First-principles data

| Formula | Symmetry | System | Theory | Remark | Result |
|---|---|---|---|---|---|
| AgAsCu2Te4 | I-42m, #121 | - | DFT (PBEsol) | - | density of states within about 0.2 eV of the Fermi energy 0.307 states/eV per atom; Voigt–Reuss–Hill shear modulus 17.67 GPa; aggregate Young's modulus Y (VRH) 48.01 GPa; C11 72.46 GPa; C12 51.61 GPa; C13 48.31 GPa |
| HgP2 | P63/mmc | at 4 GPa | vdW-DF | doubtful: it relaxed to a cell whose proportions differ from the given one's by over 8% | density of states within about 0.2 eV of the Fermi energy 0.201 states/eV per atom |
| PdNiSi2 | P4/mmm | on the lattice of PdNiGa2 | vdW-DF-cx | - | density of states within about 0.2 eV of the Fermi energy 0.411 states/eV per atom; average Fermi velocity 6.437 10⁵ m/s |
| ZrGa2Si | P4/mmm | on the lattice of ZrGa2Al | DFT (PBEsol) | - | density of states within about 0.2 eV of the Fermi energy 0.505 states/eV per atom; intraband plasma frequency ωp (isotropic average) 7.038 eV; in-plane Drude plasma frequency 6.904 eV; bare c-axis plasma frequency ωp,c 7.297 eV; orientation-averaged ρλ product 8.936 10⁻¹⁶ Ω m²; ρλ perpendicular to the c-axis 9.189 10⁻¹⁶ Ω m² |
| Al3NbNi2 | P4/mmm, #123 | - | DFT (PBEsol) | - | density of states within about 0.2 eV of the Fermi energy 0.404 states/eV per atom; Voigt–Reuss–Hill shear modulus 84.46 GPa; aggregate Young's modulus Y (VRH) 216.7 GPa; C11 270.3 GPa; C12 104.4 GPa; C13 134.9 GPa |
| GeSiTa2V2 | P4mm, #99 | - | LAK | - | density of states within about 0.2 eV of the Fermi energy 0.532 states/eV per atom |
| CrB-type SiY | - | [010] axis strained uniaxially by -1.5% | optPBE-vdW | - | density of states within about 0.2 eV of the Fermi energy 0.523 states/eV per atom; average Fermi velocity 4.376 10⁵ m/s; elastic strain energy 3.054 meV per atom; uniaxial stress σ (positive in tension) -3.003 GPa |
| HfNb3P4 | Pm-3m, #221 | - | r2SCAN meta-GGA | doubtful | density of states within about 0.2 eV of the Fermi energy 0.747 states/eV per atom |
| CNb2Si | P63/mmc, #194 | - | rVV10 | - | density of states within about 0.2 eV of the Fermi energy 0.366 states/eV per atom |
| Rh5Ta3 | Amm2, #38 | - | r2SCAN meta-GGA | doubtful: the average over energy may be far from the value at the Fermi level itself, and can even change the other way | density of states within about 0.2 eV of the Fermi energy 0.773 states/eV per atom |
| WGa2 | Cmcm | on the lattice of WAl2 | DFT (PBEsol) | - | density of states within about 0.2 eV of the Fermi energy 0.258 states/eV per atom |
| Fe3Zn | P4/mmm, #123 | - | r2SCAN meta-GGA | - | density of states within about 0.2 eV of the Fermi energy 0.522 states/eV per atom; average Fermi velocity 4.709 10⁵ m/s; spin polarisation in the vicinity of the Fermi level -42.86 %; highest spin moment of any atom 2.942 μ_B |
| SiTi | Cmcm, #63 | - | DFT (PBEsol) | - | density of states within about 0.2 eV of the Fermi energy 0.380 states/eV per atom; average Fermi velocity 3.352 10⁵ m/s |
| MoSe3TeZr | P3m1, #156 | +1% (0001) biaxial strain, out-of-plane dimension fixed | HSE03 | - | density of states within about 0.2 eV of the Fermi energy 0.242 states/eV per atom |
| Hf2NbN | Cmmm | - | OFR2 | - | density of states within about 0.2 eV of the Fermi energy 0.492 states/eV per atom; average Fermi velocity 3.712 10⁵ m/s |
| Ga3NiSc3Si2 | P-62m, #189 | - | WC | - | density of states within about 0.2 eV of the Fermi energy 0.464 states/eV per atom |
| purple plague (AuAl2) | Fm-3m | -0.5% biaxial strain in the (111) plane | HSEsol+SOC | - | density of states within about 0.2 eV of the Fermi energy 0.254 states/eV per atom; average Fermi velocity 11.64 10⁵ m/s; elastic strain energy 0.299 meV per atom; average in-plane stress (tensile positive) -0.705 GPa |
| L12 TiAl3 | Pm-3m | - | optB86b-vdW | - | density of states within about 0.2 eV of the Fermi energy 0.596 states/eV per atom; average Fermi velocity 5.110 10⁵ m/s |
| As2MoV | P-3m1, #164 | - | DFT (PBEsol) | - | density of states within about 0.2 eV of the Fermi energy 0.563 states/eV per atom; average Fermi velocity 3.416 10⁵ m/s; Voigt–Reuss–Hill shear modulus 118.2 GPa; aggregate Young's modulus Y (VRH) 291.2 GPa; C11 263.0 GPa; C12 96.57 GPa |
| Ti2AuH2 | I4/mmm | - | r2SCAN meta-GGA | - | density of states within about 0.2 eV of the Fermi energy 0.846 states/eV per atom |
| AgSn2Y | P4/mmm, #123 | - | r2SCAN meta-GGA | - | density of states within about 0.2 eV of the Fermi energy 0.414 states/eV per atom |
| Ag3Pt | C2/m, #12 | - | r2SCAN meta-GGA | - | density of states within about 0.2 eV of the Fermi energy 0.321 states/eV per atom; average Fermi velocity 8.965 10⁵ m/s |
| HfRuSn | F-43m, #216 | - | optB88-vdW | - | density of states within about 0.2 eV of the Fermi energy 1.471 states/eV per atom; average Fermi velocity 2.829 10⁵ m/s |
| hcp In | - | - | vdW-DF3-opt2 | - | density of states within about 0.2 eV of the Fermi energy 0.476 states/eV per atom; average Fermi velocity 12.48 10⁵ m/s |